Relaxed structures from a DFT study of atomic I adsorbed on Si-terminated CoSi2(111) precovered with 9.0 Cl per nm²

They can include metastable forms and reference structures, such as a clean host or a free molecule. Learned potentials proposed many of the starting structures, and made any amorphous part.

A slab (Cl10Co36ISi72), relaxed in rev-vdW-DF2 with the first 54 atoms held:
119
Lattice="11.3475 0 0 -5.6737 9.8272 0 0 0 27.5" pbc="T T F"
Si 0 2.184 6
Si 3.783 2.184 6
Si 7.565 2.184 6
Si -1.891 5.46 6
Si 1.891 5.46 6
Si 5.674 5.46 6
Si -3.782 8.735 6
Si 0 8.735 6
Si 3.783 8.735 6
Co 1.891 1.092 6.772
Co 5.674 1.092 6.772
Co 9.456 1.092 6.772
Co 0 4.368 6.772
Co 3.783 4.368 6.772
Co 7.565 4.368 6.772
Co -1.891 7.643 6.772
Co 1.891 7.643 6.772
Co 5.674 7.643 6.772
Si 0 0 7.544
Si 3.783 0 7.544
Si 7.565 0 7.544
Si -1.891 3.276 7.544
Si 1.891 3.276 7.544
Si 5.674 3.276 7.544
Si -3.783 6.552 7.544
Si 0 6.552 7.544
Si 3.783 6.552 7.544
Si 1.891 1.092 9.088
Si 5.674 1.092 9.088
Si 9.456 1.092 9.088
Si 0 4.368 9.088
Si 3.783 4.368 9.088
Si 7.565 4.368 9.088
Si -1.891 7.643 9.088
Si 1.891 7.643 9.088
Si 5.674 7.643 9.088
Co 0 0 9.861
Co 3.783 0 9.861
Co 7.565 0 9.861
Co -1.891 3.276 9.861
Co 1.891 3.276 9.861
Co 5.674 3.276 9.861
Co -3.783 6.552 9.861
Co 0 6.552 9.861
Co 3.783 6.552 9.861
Si 0 2.184 10.633
Si 3.783 2.184 10.633
Si 7.565 2.184 10.633
Si -1.891 5.46 10.633
Si 1.891 5.46 10.633
Si 5.674 5.46 10.633
Si -3.782 8.735 10.633
Si 0 8.735 10.633
Si 3.783 8.735 10.633
Si 5.652 3.251 12.128
Si 3.766 6.529 12.144
Si 1.904 9.786 12.138
Si 0.075 0.036 12.188
Si 1.826 3.242 12.199
Si -1.843 3.273 12.186
Si -0.026 6.488 12.19
Si -3.741 6.561 12.186
Si -1.915 9.751 12.184
Co 3.73 2.136 12.891
Co 7.515 2.145 12.941
Co 1.862 5.449 12.934
Co 0.041 8.662 12.901
Co 3.807 8.722 12.888
Co 5.636 5.418 12.96
Co -1.892 5.431 13.124
Co 0.007 2.184 13.232
Co -3.774 8.74 13.165
Si 5.616 1.033 13.477
Si 9.418 1.052 13.507
Si 3.727 4.322 13.531
Si 7.53 4.33 13.512
Si 5.645 7.614 13.504
Si 1.97 7.629 13.696
Si -1.813 7.669 13.78
Si 1.953 1.137 13.888
Si 0.079 4.399 13.887
Si 4.031 2.347 15.213
Si 7.934 2.374 15.221
Si 4.013 8.808 15.246
Si 0.37 8.886 15.182
Si 2.127 5.556 15.264
Si 6.062 5.644 15.265
Si -1.489 5.722 15.419
Si -3.33 8.944 15.465
Co 6.019 1.319 15.624
Si 0.391 2.429 15.577
Co 9.829 1.216 15.666
Co 4.146 4.558 15.697
Co 7.979 4.575 15.672
Co 6.07 7.87 15.655
Co 2.183 7.736 16.024
Co -1.418 7.867 16.114
Co 2.259 1.309 16.238
Co 0.281 4.594 16.257
Si 4.321 0.229 16.6
Si 7.881 0.262 16.578
Si 6.047 3.476 16.571
Si 4.261 6.703 16.619
Si 0.254 0.123 16.7
Si -1.69 3.325 16.704
Si -3.445 6.728 16.679
Si 2.36 3.592 16.873
Si -0.497 7.409 18.084
Cl 1.676 7.382 18.195
Cl 3.296 0.737 18.384
Cl -0.406 5.311 18.452
Cl 7.467 0.497 18.609
Cl 5.983 3.486 18.637
Cl 9.404 2.871 18.716
Cl -3.62 6.584 18.747
Cl 4.527 6.686 18.675
Cl 0.015 0.036 18.759
I 2.424 3.783 19.373
Cl -0.848 8.119 20.004

A slab (Cl10Co36ISi72), relaxed in rev-vdW-DF2 with the first 54 atoms held:
119
Lattice="11.3475 0 0 -5.6737 9.8272 0 0 0 27.5" pbc="T T F"
Si 0 2.184 6
Si 3.783 2.184 6
Si 7.565 2.184 6
Si -1.891 5.46 6
Si 1.891 5.46 6
Si 5.674 5.46 6
Si -3.782 8.735 6
Si 0 8.735 6
Si 3.783 8.735 6
Co 1.891 1.092 6.772
Co 5.674 1.092 6.772
Co 9.456 1.092 6.772
Co 0 4.368 6.772
Co 3.783 4.368 6.772
Co 7.565 4.368 6.772
Co -1.891 7.643 6.772
Co 1.891 7.643 6.772
Co 5.674 7.643 6.772
Si 0 0 7.544
Si 3.783 0 7.544
Si 7.565 0 7.544
Si -1.891 3.276 7.544
Si 1.891 3.276 7.544
Si 5.674 3.276 7.544
Si -3.783 6.552 7.544
Si 0 6.552 7.544
Si 3.783 6.552 7.544
Si 1.891 1.092 9.088
Si 5.674 1.092 9.088
Si 9.456 1.092 9.088
Si 0 4.368 9.088
Si 3.783 4.368 9.088
Si 7.565 4.368 9.088
Si -1.891 7.643 9.088
Si 1.891 7.643 9.088
Si 5.674 7.643 9.088
Co 0 0 9.861
Co 3.783 0 9.861
Co 7.565 0 9.861
Co -1.891 3.276 9.861
Co 1.891 3.276 9.861
Co 5.674 3.276 9.861
Co -3.783 6.552 9.861
Co 0 6.552 9.861
Co 3.783 6.552 9.861
Si 0 2.184 10.633
Si 3.783 2.184 10.633
Si 7.565 2.184 10.633
Si -1.891 5.46 10.633
Si 1.891 5.46 10.633
Si 5.674 5.46 10.633
Si -3.782 8.735 10.633
Si 0 8.735 10.633
Si 3.783 8.735 10.633
Si 5.665 3.249 12.132
Si -1.882 3.264 12.142
Si 1.859 3.267 12.148
Si 3.771 6.534 12.136
Si 7.581 6.516 12.132
Si -1.89 9.797 12.133
Si 1.879 9.798 12.147
Si 5.67 9.805 12.136
Si -0.015 6.541 12.154
Co -0.037 2.159 13.036
Co 3.749 2.155 13.001
Co 7.551 2.153 13.001
Co 5.65 5.418 12.995
Co 1.855 5.46 12.986
Co -3.786 8.688 13.008
Co 3.757 8.694 12.996
Co -1.894 5.431 13.054
Co -0.015 8.728 13.059
Si 1.868 1.059 13.492
Si 9.447 1.054 13.541
Si 7.56 4.348 13.523
Si 3.742 4.364 13.501
Si 5.683 7.607 13.504
Si 5.654 1.113 13.564
Si 0.017 4.352 13.643
Si -1.88 7.621 13.579
Si 1.888 7.631 13.615
Si 8.283 2.534 15.208
Si 4.47 2.618 15.231
Si 6.382 5.859 15.235
Si 4.517 9.028 15.175
Si 0.765 9.232 15.208
Si 0.66 2.526 15.315
Si -1.171 5.883 15.319
Si 2.489 5.87 15.302
Si -3.045 9.105 15.258
Co 2.609 1.492 15.521
Co 4.45 4.821 15.545
Co 8.29 4.742 15.604
Co 6.426 8.027 15.611
Co 10.163 1.362 15.672
Co 6.334 1.588 15.719
Co -1.083 8.094 15.691
Co 2.59 8.083 15.806
Co 0.652 4.652 15.85
Si 0.78 0.359 16.593
Si 4.395 0.437 16.582
Si -1.321 3.529 16.635
Si 2.664 3.609 16.579
Si 6.328 3.83 16.576
Si -3.047 6.947 16.644
Si 4.503 6.909 16.616
Si 8.909 0.104 17.168
Si 0.751 7.634 17.188
Cl 7.2 1.229 17.78
Cl 0.606 5.607 17.908
Cl 1.07 0.535 18.623
Cl 4.256 0.615 18.63
Cl 2.784 3.536 18.642
Cl 6.243 3.938 18.642
Cl -1.462 3.354 18.701
Cl 4.456 6.644 18.662
I -2.975 6.94 19.105
Cl 3.806 9.679 19.143
Cl 0.806 8.267 19.182

A slab (Cl10Co36ISi72), relaxed in rev-vdW-DF2 with the first 54 atoms held:
119
Lattice="11.3475 0 0 -5.6737 9.8272 0 0 0 27.5" pbc="T T F"
Si 0 2.184 6
Si 3.783 2.184 6
Si 7.565 2.184 6
Si -1.891 5.46 6
Si 1.891 5.46 6
Si 5.674 5.46 6
Si -3.782 8.735 6
Si 0 8.735 6
Si 3.783 8.735 6
Co 1.891 1.092 6.772
Co 5.674 1.092 6.772
Co 9.456 1.092 6.772
Co 0 4.368 6.772
Co 3.783 4.368 6.772
Co 7.565 4.368 6.772
Co -1.891 7.643 6.772
Co 1.891 7.643 6.772
Co 5.674 7.643 6.772
Si 0 0 7.544
Si 3.783 0 7.544
Si 7.565 0 7.544
Si -1.891 3.276 7.544
Si 1.891 3.276 7.544
Si 5.674 3.276 7.544
Si -3.783 6.552 7.544
Si 0 6.552 7.544
Si 3.783 6.552 7.544
Si 1.891 1.092 9.088
Si 5.674 1.092 9.088
Si 9.456 1.092 9.088
Si 0 4.368 9.088
Si 3.783 4.368 9.088
Si 7.565 4.368 9.088
Si -1.891 7.643 9.088
Si 1.891 7.643 9.088
Si 5.674 7.643 9.088
Co 0 0 9.861
Co 3.783 0 9.861
Co 7.565 0 9.861
Co -1.891 3.276 9.861
Co 1.891 3.276 9.861
Co 5.674 3.276 9.861
Co -3.783 6.552 9.861
Co 0 6.552 9.861
Co 3.783 6.552 9.861
Si 0 2.184 10.633
Si 3.783 2.184 10.633
Si 7.565 2.184 10.633
Si -1.891 5.46 10.633
Si 1.891 5.46 10.633
Si 5.674 5.46 10.633
Si -3.782 8.735 10.633
Si 0 8.735 10.633
Si 3.783 8.735 10.633
Si -1.865 3.263 12.179
Si 1.897 3.276 12.164
Si 5.702 3.268 12.157
Si -3.745 6.551 12.161
Si 0.023 6.563 12.178
Si 3.786 6.573 12.169
Si -1.887 9.8 12.168
Si 1.894 9.815 12.19
Si 5.677 9.802 12.183
Co 3.817 2.174 12.93
Co 5.687 5.484 12.923
Co 0.006 2.168 12.978
Co 7.586 2.166 12.979
Co -1.84 5.464 12.968
Co 1.896 5.466 12.957
Co -3.778 8.692 12.995
Co -0.015 8.737 12.976
Co 3.779 8.745 12.994
Si 1.911 1.087 13.558
Si 3.798 4.367 13.585
Si 7.574 4.376 13.556
Si 5.693 1.099 13.734
Si 0.03 4.335 13.738
Si 1.892 7.649 13.725
Si 9.471 1.091 13.781
Si -1.888 7.631 13.771
Si 5.643 7.643 13.753
Si 3.804 2.159 15.218
Si -1.807 5.417 15.242
Si 1.904 5.474 15.242
Si 5.646 5.457 15.21
Si -0.059 8.776 15.239
Si 0.007 2.154 15.316
Si 7.568 2.175 15.292
Si -3.844 8.626 15.277
Si 3.777 8.739 15.31
Co 1.917 1.002 15.781
Co 3.775 4.336 15.824
Co 7.589 4.386 15.779
Co 1.843 7.674 16.037
Co 5.685 1.128 16.09
Co 9.486 1.12 16.118
Co 0.079 4.293 16.075
Co 5.575 7.605 16.115
Co -1.897 7.607 16.198
Si 7.569 6.439 16.581
Si 0.001 6.539 16.575
Si -1.974 9.819 16.592
Si 0.074 0.019 16.731
Si 7.513 0.022 16.686
Si 1.994 3.118 16.674
Si -1.933 3.357 16.713
Si 5.711 3.388 16.662
Si 3.673 6.443 16.738
Cl 4.779 0.844 18.236
Cl 0.364 5.231 18.205
Cl 6.263 6.892 18.206
Cl 1.299 8.249 18.246
Cl 8.735 0.79 18.301
Cl 2.27 2.91 18.738
Cl 5.81 3.666 18.734
Cl 0.432 0.183 18.793
Cl 9.102 3.766 18.753
Cl 3.462 6.111 18.802
I -2.01 7.565 18.829

A slab (Cl10Co36ISi72), relaxed in rev-vdW-DF2 with the first 54 atoms held:
119
Lattice="11.3475 0 0 -5.6737 9.8272 0 0 0 27.5" pbc="T T F"
Si 0 2.184 6
Si 3.783 2.184 6
Si 7.565 2.184 6
Si -1.891 5.46 6
Si 1.891 5.46 6
Si 5.674 5.46 6
Si -3.782 8.735 6
Si 0 8.735 6
Si 3.783 8.735 6
Co 1.891 1.092 6.772
Co 5.674 1.092 6.772
Co 9.456 1.092 6.772
Co 0 4.368 6.772
Co 3.783 4.368 6.772
Co 7.565 4.368 6.772
Co -1.891 7.643 6.772
Co 1.891 7.643 6.772
Co 5.674 7.643 6.772
Si 0 0 7.544
Si 3.783 0 7.544
Si 7.565 0 7.544
Si -1.891 3.276 7.544
Si 1.891 3.276 7.544
Si 5.674 3.276 7.544
Si -3.783 6.552 7.544
Si 0 6.552 7.544
Si 3.783 6.552 7.544
Si 1.891 1.092 9.088
Si 5.674 1.092 9.088
Si 9.456 1.092 9.088
Si 0 4.368 9.088
Si 3.783 4.368 9.088
Si 7.565 4.368 9.088
Si -1.891 7.643 9.088
Si 1.891 7.643 9.088
Si 5.674 7.643 9.088
Co 0 0 9.861
Co 3.783 0 9.861
Co 7.565 0 9.861
Co -1.891 3.276 9.861
Co 1.891 3.276 9.861
Co 5.674 3.276 9.861
Co -3.783 6.552 9.861
Co 0 6.552 9.861
Co 3.783 6.552 9.861
Si 0 2.184 10.633
Si 3.783 2.184 10.633
Si 7.565 2.184 10.633
Si -1.891 5.46 10.633
Si 1.891 5.46 10.633
Si 5.674 5.46 10.633
Si -3.782 8.735 10.633
Si 0 8.735 10.633
Si 3.783 8.735 10.633
Si 1.896 3.293 12.167
Si 5.678 3.295 12.169
Si 9.443 3.261 12.169
Si -3.762 6.535 12.168
Si 0.009 6.542 12.181
Si 3.788 6.559 12.182
Si -1.874 9.815 12.166
Si 1.883 9.82 12.181
Si 5.66 9.813 12.166
Co -0.011 2.184 12.945
Co 3.801 2.193 12.941
Co -3.777 8.712 12.94
Co 7.539 2.182 12.957
Co -1.875 5.429 12.956
Co 1.904 5.474 12.987
Co 5.692 5.482 12.957
Co 0.009 8.716 12.988
Co 3.766 8.735 12.988
Si 1.896 1.087 13.558
Si 5.651 1.069 13.72
Si 9.448 1.101 13.696
Si 0.031 4.358 13.721
Si 3.795 4.367 13.694
Si 7.565 4.367 13.721
Si -1.896 7.629 13.696
Si 5.666 7.672 13.72
Si 1.891 7.643 13.785
Si -0.016 2.176 15.233
Si 3.763 2.197 15.228
Si 7.482 2.163 15.205
Si -1.843 5.414 15.205
Si 5.677 5.537 15.204
Si -3.777 8.738 15.226
Si 1.935 5.437 15.272
Si -0.062 8.707 15.272
Si 3.771 8.801 15.273
Co 1.88 1.093 15.786
Co 9.401 1.157 16.012
Co 3.843 4.38 16.008
Co -1.93 7.578 16.012
Co 5.588 1.014 16.079
Co 0.098 4.35 16.079
Co 7.554 4.372 16.113
Co 5.631 7.753 16.075
Co 1.88 7.65 16.174
Si -1.893 3.299 16.515
Si 5.671 3.264 16.513
Si 7.533 6.556 16.514
Si 7.498 0.011 16.59
Si 0.012 6.507 16.59
Si 3.804 6.602 16.585
Si 0.032 0.152 16.729
Si 1.982 3.165 16.728
Si -2.053 9.797 16.728
Cl 8.486 1.008 18.226
Cl 5.454 2.045 18.234
Cl -0.733 3.721 18.237
Cl 4.165 5.249 18.224
Cl -1.346 6.865 18.227
Cl 6.585 7.354 18.235
Cl 7.549 4.377 18.405
Cl 0.076 0.399 18.814
Cl 2.173 3.002 18.814
I 1.873 7.652 18.818
Cl -2.294 9.715 18.813

A slab (Cl10Co36ISi72), relaxed in rev-vdW-DF2 with the first 54 atoms held:
119
Lattice="11.3475 0 0 -5.6737 9.8272 0 0 0 27.5" pbc="T T F"
Si 0 2.184 6
Si 3.783 2.184 6
Si 7.565 2.184 6
Si -1.891 5.46 6
Si 1.891 5.46 6
Si 5.674 5.46 6
Si -3.782 8.735 6
Si 0 8.735 6
Si 3.783 8.735 6
Co 1.891 1.092 6.772
Co 5.674 1.092 6.772
Co 9.456 1.092 6.772
Co 0 4.368 6.772
Co 3.783 4.368 6.772
Co 7.565 4.368 6.772
Co -1.891 7.643 6.772
Co 1.891 7.643 6.772
Co 5.674 7.643 6.772
Si 0 0 7.544
Si 3.783 0 7.544
Si 7.565 0 7.544
Si -1.891 3.276 7.544
Si 1.891 3.276 7.544
Si 5.674 3.276 7.544
Si -3.783 6.552 7.544
Si 0 6.552 7.544
Si 3.783 6.552 7.544
Si 1.891 1.092 9.088
Si 5.674 1.092 9.088
Si 9.456 1.092 9.088
Si 0 4.368 9.088
Si 3.783 4.368 9.088
Si 7.565 4.368 9.088
Si -1.891 7.643 9.088
Si 1.891 7.643 9.088
Si 5.674 7.643 9.088
Co 0 0 9.861
Co 3.783 0 9.861
Co 7.565 0 9.861
Co -1.891 3.276 9.861
Co 1.891 3.276 9.861
Co 5.674 3.276 9.861
Co -3.783 6.552 9.861
Co 0 6.552 9.861
Co 3.783 6.552 9.861
Si 0 2.184 10.633
Si 3.783 2.184 10.633
Si 7.565 2.184 10.633
Si -1.891 5.46 10.633
Si 1.891 5.46 10.633
Si 5.674 5.46 10.633
Si -3.782 8.735 10.633
Si 0 8.735 10.633
Si 3.783 8.735 10.633
Si 5.668 3.248 12.131
Si -1.883 3.262 12.142
Si 1.86 3.267 12.148
Si 3.77 6.535 12.136
Si 7.581 6.515 12.13
Si -1.891 9.798 12.131
Si 1.881 9.802 12.146
Si 5.668 9.806 12.136
Si -0.013 6.541 12.152
Co -0.036 2.158 13.034
Co 3.749 2.155 13.001
Co 7.555 2.154 13.007
Co 5.651 5.416 12.994
Co 1.854 5.46 12.994
Co -3.786 8.688 13.005
Co 3.757 8.697 13
Co -1.893 5.431 13.052
Co -0.014 8.731 13.056
Si 1.867 1.06 13.491
Si 7.564 4.348 13.525
Si 3.745 4.363 13.5
Si 5.681 7.606 13.497
Si 5.655 1.116 13.562
Si 9.45 1.058 13.554
Si 0.014 4.348 13.637
Si -1.878 7.621 13.571
Si 1.888 7.633 13.611
Si 8.29 2.539 15.219
Si 4.47 2.616 15.229
Si 6.389 5.857 15.234
Si 4.529 9.037 15.176
Si -3.041 9.108 15.249
Si 0.772 9.24 15.197
Si 0.659 2.528 15.319
Si -1.159 5.888 15.317
Si 2.507 5.879 15.293
Co 2.606 1.491 15.522
Co 4.456 4.82 15.544
Co 8.302 4.746 15.605
Co 6.433 8.026 15.59
Co 10.161 1.367 15.697
Co 6.335 1.592 15.721
Co -1.076 8.101 15.677
Co 0.671 4.662 15.833
Co 2.598 8.096 15.797
Si 0.785 0.349 16.594
Si 4.393 0.437 16.58
Si 2.67 3.605 16.575
Si 6.334 3.833 16.577
Si 4.515 6.915 16.608
Si -3.038 6.956 16.613
Si -1.311 3.539 16.67
Si 8.901 0.096 17.175
Si 0.75 7.666 17.179
Cl 7.186 1.222 17.788
Cl 0.682 5.636 17.872
Cl 1.069 0.423 18.631
Cl 4.234 0.596 18.627
Cl 2.776 3.51 18.638
Cl 6.247 3.961 18.64
Cl 4.494 6.637 18.651
Cl -3.018 6.958 18.68
I -1.437 3.415 19.147
Cl 3.771 9.621 19.148
Cl 0.755 8.264 19.185

A slab (Cl10Co36Si72), relaxed in rev-vdW-DF2 with the first 54 atoms held:
118
Lattice="11.3475 0 0 -5.6737 9.8272 0 0 0 27.5" pbc="T T F"
Si 0 2.184 6
Si 3.783 2.184 6
Si 7.565 2.184 6
Si -1.891 5.46 6
Si 1.891 5.46 6
Si 5.674 5.46 6
Si -3.782 8.735 6
Si 0 8.735 6
Si 3.783 8.735 6
Co 1.891 1.092 6.772
Co 5.674 1.092 6.772
Co 9.456 1.092 6.772
Co 0 4.368 6.772
Co 3.783 4.368 6.772
Co 7.565 4.368 6.772
Co -1.891 7.643 6.772
Co 1.891 7.643 6.772
Co 5.674 7.643 6.772
Si 0 0 7.544
Si 3.783 0 7.544
Si 7.565 0 7.544
Si -1.891 3.276 7.544
Si 1.891 3.276 7.544
Si 5.674 3.276 7.544
Si -3.783 6.552 7.544
Si 0 6.552 7.544
Si 3.783 6.552 7.544
Si 1.891 1.092 9.088
Si 5.674 1.092 9.088
Si 9.456 1.092 9.088
Si 0 4.368 9.088
Si 3.783 4.368 9.088
Si 7.565 4.368 9.088
Si -1.891 7.643 9.088
Si 1.891 7.643 9.088
Si 5.674 7.643 9.088
Co 0 0 9.861
Co 3.783 0 9.861
Co 7.565 0 9.861
Co -1.891 3.276 9.861
Co 1.891 3.276 9.861
Co 5.674 3.276 9.861
Co -3.783 6.552 9.861
Co 0 6.552 9.861
Co 3.783 6.552 9.861
Si 0 2.184 10.633
Si 3.783 2.184 10.633
Si 7.565 2.184 10.633
Si -1.891 5.46 10.633
Si 1.891 5.46 10.633
Si 5.674 5.46 10.633
Si -3.782 8.735 10.633
Si 0 8.735 10.633
Si 3.783 8.735 10.633
Si 5.651 3.248 12.13
Si 3.768 6.532 12.145
Si 1.901 9.788 12.14
Si 0.078 0.029 12.19
Si 1.833 3.248 12.199
Si -1.845 3.278 12.185
Si -0.028 6.496 12.19
Si -3.728 6.562 12.189
Si -1.915 9.749 12.19
Co 3.733 2.139 12.892
Co 7.519 2.149 12.934
Co 5.648 5.423 12.935
Co 1.863 5.456 12.927
Co 0.034 8.667 12.91
Co 3.808 8.725 12.888
Co -1.879 5.436 13.148
Co 0.005 2.184 13.199
Co -3.764 8.726 13.182
Si 5.624 1.034 13.495
Si 9.414 1.053 13.511
Si 3.741 4.336 13.539
Si 7.534 4.333 13.51
Si 5.644 7.611 13.508
Si 1.964 7.645 13.702
Si -1.8 7.668 13.828
Si 1.946 1.119 13.869
Si 0.079 4.397 13.886
Si 4.014 2.308 15.188
Si 7.886 2.358 15.223
Si 2.097 5.59 15.23
Si 6.025 5.622 15.249
Si 3.999 8.802 15.241
Si 0.325 8.854 15.207
Si 0.325 2.381 15.525
Si -1.485 5.696 15.46
Si -3.349 8.917 15.492
Co 9.775 1.203 15.687
Co 5.974 1.289 15.663
Co 4.105 4.538 15.732
Co 7.951 4.564 15.676
Co 6.046 7.846 15.669
Co 2.177 7.74 16.038
Co 2.203 1.287 16.22
Co -1.45 7.839 16.189
Co 0.309 4.527 16.293
Si 7.849 0.25 16.591
Si 2.33 3.531 16.629
Si 6.013 3.459 16.568
Si 4.24 6.695 16.62
Si 0.213 0.1 16.699
Si 4.268 0.217 16.671
Si -1.719 3.321 16.709
Si -3.481 6.697 16.693
Si -0.478 7.311 18.117
Cl 1.69 7.448 18.214
Cl 3.251 0.908 18.44
Cl -0.119 5.185 18.497
Cl 7.414 0.547 18.613
Cl 5.806 3.462 18.633
Cl 9.259 2.989 18.724
Cl 4.471 6.551 18.683
Cl 11.282 0.022 18.757
Cl -3.638 6.484 18.757
Cl -0.882 7.988 20.036
